Simulation summary

Within DFT (r2SCAN), ZrReSi (space group P4/nmm) is found to have an epitaxial strain on diamond(001) (best symmetry-preserving lattice match) of 7.1 %, a minimum matching area A$_{min}$ on diamond(001) for a misfit tolerance of 2% of 57 Å², an epitaxial strain on diamond (001) (best simple symmetry-preserving lattice match) of 7.1 % and a misfit strain for the best simple match to diamond(001) of 7.1 %.